When Re4S3Te5 (space group P3m1) is calculated with rVV10 (remark: without LO-TO splitting), the maximum zone-center phonon frequency (no LO-TO splitting) is 349 1/cm.
When Al2NP (space group R3m) (+1% uniaxial strain along [1-100]) is calculated with PET-MAD-S 1.6 (machine-learned potential) (remark: without LO-TO splitting), the maximum zone-center phonon frequency (no LO-TO splitting) is 676 1/cm.
When HgZn2Te3 (space group P63mc) is calculated with DFT-r2SCAN (remark: without LO-TO splitting), the maximum zone-center phonon frequency (no LO-TO splitting) is 195 1/cm.
When InAlN2 (space group P3m1) (+1% uniaxial strain along [0001], other dimensions held) is calculated with DFT-PBEsol (remark: without LO-TO splitting), the maximum zone-center phonon frequency (no LO-TO splitting) is 693 1/cm.